First-principles data

| Formula | Space group | System | Functional | Remark | Result | observed |
|---|---|---|---|---|---|---|
| RbAu(SeO4)2 | C2/m | - | r2SCAN+rVV10 | - | net spin moment 0.0 μB per atom | - |
| AlB2-type NbB2 | #191 | - | isotropic Eliashberg theory in r2SCAN | - | r2SCAN-based critical temperature within the isotropic Migdal–Eliashberg formalism 12.4 K | superconducting temperature = 0.6 K (AlB2 type) |
| SrTl2O2 | #166 | - | r2SCAN | - | calculated electronic band gap 2.0 eV | - |
| GaCuRb2F6 | #225 | - | the Bethe-Salpeter equation (on r2SCAN's bands) | - | Bethe-Salpeter binding energy Eb of the first singlet exciton 2.068 eV; energy of the first bright exciton relative to the lowest singlet exciton 1898 meV; E(S1) − E(T1) 406.0 meV | - |
| Hf2NF2 | #164 | - | r2SCAN+rVV10, from the optical spectrum | - | intraband plasma frequency 5.71 eV | - |
| Cd2CaP2 | #164 | - | r2SCAN+rVV10 | - | lowest zone-center optical phonon frequency 78 cm⁻¹; highest zone-centre phonon wavenumber with the longitudinal-optical (LO) correction 315 cm⁻¹; mean polar phonon frequency 202 cm⁻¹ | - |
| YCr2Si2C | P4/mmm | - | r2SCAN | - | calculated density 5.20 g cm⁻³; cohesive energy of the solid 5.13 eV per atom; DOS at the Fermi level 0.43 per eV per atom | - |
| HfNaF5 | #63 | gap: HSE06, wavelength: 589, thickness: 500 | r2SCAN with independent particles and HSE06's gap, where absorption reaches 1 per μm | - | photon energy at α = 1 × 10⁴ cm⁻¹ 9.63 eV | - |
| TeO2 | Pbcn | - | r2SCAN | - | E_f -1.1 eV per atom | TeO2 (P41212): formation enthalpy = -77.69 kcal/mol (298 K) |
| Zn3TiLi2 | #123 | - | PBE | - | net spin moment 0.0 μB per atom | - |
| YBr3 | P63/mcm | - | r2SCAN+rVV10 | - | cell volume per atom 35 Å³ per atom | - |
| Al4GaW | #182 | - | r2SCAN | - | α_sol (flat surface) 45 %; plasmonic figure of merit −ε′/ε″ at 633 nm 0.00; reflectance R at λ = 633 nm 54 %; luminous transmittance in daylight (10 nm film) 12 % | - |
| La3Pt4Zn4 | Immm | - | linear response in r2SCAN | - | electron-phonon coupling parameter λel-ph 0.47 | - |
| Rh2Ru2Li | #160 | - | r2SCAN | - | cell volume per atom 14 Å³ per atom | - |
| SrPdAsP | Amm2 | - | r2SCAN+rVV10 | - | net spin moment 0.0 μB per atom | - |
| Pb2DyNa | #123 | - | r2SCAN | 4f moments left out; the magnetic order is undecided | maximum local moment m_max 0.15 Bohr magnetons; Js 0.02 T; magnitude of the spin polarization at the Fermi level 2 %; FM stabilisation energy against the most favourable competing order 3 meV per magnetic atom | - |
| rock-salt BiPr | - | - | PBEsol, Reuss's bound at 300 K | - | Reuss-averaged bulk modulus at room temperature (PBEsol) 53.4 GPa | - |
| Cd4Ir | #229 | - | r2SCAN | - | cell volume per atom 24 Å³ per atom | - |
| CaPb3Cl4F4 | P4mm | - | r2SCAN | - | maximum zone-center phonon frequency without the nonanalytic correction 373 cm⁻¹; dominant Raman peak position (120–400 cm⁻¹ window) 165 cm⁻¹; scattering efficiency S of the strongest band at Raman shifts from 120 to 400 cm⁻¹ 64.6 10⁻⁹ per cm and steradian; differential Raman cross-section per unit volume summed over all non-LO lines between 120 and 400 cm⁻¹ 246.1 10⁻⁹ per cm and steradian; peak area of the strongest Raman mode in the 120–400 cm⁻¹ region normalized to the area of the entire spectrum 21 % | - |
| Zn4SI6 | F-43m | - | r2SCAN+rVV10 | - | calculated density 4.50 g cm⁻³; decomposition energy (negative if stable) 60 meV per atom; cohesive energy of the solid 2.35 eV per atom | - |
| ReRhSb2Te2 | #4 | - | r2SCAN | - | E_f -0.2 eV per atom | - |
| ZnPtNbLi | #216 | - | r2SCAN | - | high-frequency dielectric constant ε∞ 24.63; lowest zone-center optical phonon frequency 174 cm⁻¹; highest zone-centre phonon wavenumber with the longitudinal-optical (LO) correction 417 cm⁻¹ | - |
| CaZn2Al2 | I4/mmm | - | r2SCAN | - | net spin moment 0.0 μB per atom | - |
| Pd6Si2P | #189 | - | r2SCAN | - | cell volume per atom 14 Å³ per atom | - |
| KLaF4 | I41/amd | - | r2SCAN | - | E_f -4.0 eV per atom | - |
| Cs2GeBrCl3 | #8 | - | r2SCAN+rVV10 | - | net spin moment 0.0 μB per atom | - |
| SnAlLiS4 | #82 | - | r2SCAN | - | clamped-ion permittivity ε∞ computed with the r2SCAN functional 4.62 | - |
| BeB2S4 | #82 | - | r2SCAN | - | cell volume per atom 14 Å³ per atom | - |
| LaOS | #12 | - | r2SCAN | - | E_f -2.8 eV per atom | - |
| Be2CoLu2B6 | #65 | - | r2SCAN | the magnetic order is undecided | net spin moment 0.0 μB per atom | - |
| Sr2Ge2TeO9 | #23 | - | PBEsol | - | calculated direct band gap 1.85 eV | - |
| CaSiAsBr3 | #156 | temperature: 300, carriers: holes, doping: 19 | r2SCAN | - | fraction of hole scattering due to polar phonons in the pure crystal at room temperature 80 %; DP constant for holes 1.7 eV; ε∞ used in AMSET 4.7 | - |